When grain boundary diffusion of H in bcc Mo along the Σ5(210)[001] symmetric tilt boundary is calculated with RPBE (remark: the same calculation in r2SCAN missed its lab check), the energy change on segregation from the lowest-energy site in bulk Mo (negative if energetically favourable) is -0.83 eV.